Calculated properties

1. Dion–Jacobson Ta₃Ba₂CsO₁₀: r²SCAN mass density 7.38 g/cm³, energy above the lowest-energy combination of other phases -4 meV/atom, cohesive energy 6.74 eV per atom